Cd substituting for Ga (site 2 of 2) in VFe4Ga3 (I4/mmm) (1 in 15) was studied in DFT (PBEsol) (remark: doubtful), where its energy of substitution equals 2.18 eV.

Within r2SCAN+D3(BJ), substitutional F on the O site (3-fold site) in LaAlGeO5 (C2/c) (1 in 20) is found to have an energy of substitution of 1.42 eV.

Sb substituting for Al (site 1 of 2) in rhombohedral Al4C3 (R-3m) (1 in 28) was studied in DFT (PBEsol), where its energy of substitution equals 5.08 eV.

Substitutional Pb on the Mo site in β-MoGe$_2$ (I4/mmm) (1 in 9) was studied in DFT (PBEsol), where its energy of substitution equals 4.78 eV.

Substitutional Y on the La site in Zn$_2$ScLa (P4/mmm) (1 in 8) was studied in r2SCAN+D3(BJ)-ATM, where its energy of substitution equals -0.07 eV.

S substituting for O (next to 2 H and 1 Se) in CaH4SeO6 (C2/c) (1 in 12) was studied in vdW-DF-cx, where its energy of substitution equals 1.75 eV.

Within r2SCAN meta-GGA, substitutional Se on the O site (next to 1 Mg and 3 Ti) in karrooite (Ti$_2$MgO$_5$) (1 in 30) is found to have an energy of substitution of 6.14 eV.

Within DFT (PBEsol), Nb substituting for Ta (site 2 of 2) in SrTa4O11 (P6322) (1 in 8) is found to have an energy of substitution of 0.69 eV.

As substituting for Pb in Sc3BPb (R-3m) (1 in 7) was studied in HSE06 hybrid DFT (remark: doubtful: it includes the strain energy of another functional's geometry), where its energy of substitution equals -0.28 eV.

Within optB88-vdW, substitutional Ir on the Ge site in orthorhombic MgGeN$_2$ (1 in 8) (remark: doubtful: it includes the strain energy of another functional's geometry) is found to have an energy of substitution of 4.07 eV.

Within r2SCAN meta-GGA, substitutional Sn on the vanadium site in VCsCl$_6$ (F-43m) (1 in 4) is found to have an energy of substitution of 2.06 eV.

Within AM05, substitutional Mg on the Au site in NbAu$_3$Te$_4$ (P-43m) (1 in 12) is found to have an energy of substitution of -0.55 eV.

Within MACE-MPA-0 (machine-learned potential), substitutional Si on the Ge site in Cr$_3$GeC (Cmcm) (1 in 6) is found to have an energy of substitution of -0.51 eV.

Within HSE06 hybrid DFT, substitutional Bi on the Zn site (site 3 of 3) in alpha-Zn$_3$P$_2$ (1 in 24) (remark: doubtful: it includes the strain energy of another functional's geometry) is found to have an energy of substitution of 2.40 eV.

Substitutional Mg on the Zn site (6-fold site) in Zn$_2$Sr (P6$_3$/mmc) (1 in 24) was studied in HSE06 hybrid DFT, where its energy of substitution equals 0.31 eV.

As substituting for Se in tetradymite-type Sb2SeTe2 (R-3m) (1 in 13) was studied in r2SCAN+D3(BJ)+SOC (remark: doubtful: it includes the strain energy of another functional's geometry), where its energy of substitution equals 1.02 eV.

Within r2SCAN+D3(BJ), substitutional N on the C site in Y$_2$CSe (P6$_3$/mmc) (1 in 8) is found to have an energy of substitution of -2.54 eV.

Within DFT (PBEsol), substitutional Pb on the Ga site in GaPt$_6$Cr (P4/mmm) (1 in 4) is found to have an energy of substitution of 1.80 eV.

Within DFT (PBEsol), substitutional P on the Te site in Y$_2$MgTe$_4$ (I4$_1$/amd) (1 in 16) is found to have an energy of substitution of 1.50 eV.

Within r2SCAN+SOC, substitutional Se on the Sb site (next to 4 Ga) in AlGa$_3$PSb$_3$ (Amm2) (1 in 12) (remark: doubtful) is found to have an energy of substitution of -0.20 eV.

Pb substituting for Ga (next to 3 As and 1 P) in Ga8PAs7 (I-42m) (1 in 16) was studied in DFT (PBEsol) (remark: doubtful), where its energy of substitution equals 1.78 eV.

Within SOGGA, substitutional Co on the Ni site (site 1 of 2) in Ni$_2$Ti (P6$_3$/mmc) (1 in 24) is found to have an energy of substitution of 0.16 eV.

Within r2SCAN meta-GGA, Te substituting for I in BiSeI (Pnma) (1 in 8) is found to have an energy of substitution of 1.65 eV.

Within HSE06 hybrid DFT, substitutional Te on the Se site (next to 1 Pt and 2 Ti) in PtTiS$_2$Se$_2$ (Pm) (1 in 8) (remark: doubtful: it includes the strain energy of another functional's geometry) is found to have an energy of substitution of 0.36 eV.

Substitutional Ge on the In site in In$_2$Ni$_6$N (Fm-3m) (1 in 8) was studied in SOGGA, where its energy of substitution equals -0.23 eV.

Au substituting for Ir (site 2 of 4) in La3Ir8In (Cm) (1 in 24) was studied in PET-OMat-S (machine-learned potential) (remark: doubtful), where its energy of substitution equals -0.11 eV.

Within r2SCAN+rVV10, substitutional Co on the Fe site (next to 4 Fe and 4 Ge) in Fe$_3$Ge (Fm-3m) (1 in 24) is found to have an energy of substitution of -0.44 eV.

Within vdW-DF3-opt1, substitutional Cd on the In site in InCuBrI$_3$ (P1) (1 in 5) (remark: doubtful: it includes the strain energy of another functional's geometry) is found to have an energy of substitution of 0.54 eV.

Within DFT (PBEsol), substitutional Au on the Pd site (14-fold site) in Pd$_3$B (Pnma) (1 in 24) is found to have an energy of substitution of 0.52 eV.

Substitutional Ga on the Co site (site 1 of 3) in Al$_6$Co$_3$RhRu$_2$ (P1) (1 in 9) was studied in r2SCAN+rVV10 (remark: doubtful: it includes the strain energy of another functional's geometry), where its energy of substitution equals 0.89 eV.

Within DFT-LDA, substitutional C on the Ge site (site 1 of 5) in Sn$_5$Ge$_5$Si$_2$ (P3m1) (1 in 15) is found to have an energy of substitution of 2.26 eV.

Within HSE06 hybrid DFT, substitutional Zr on the Y site in PtYSi (Pnma) (1 in 8) is found to have an energy of substitution of 0.40 eV.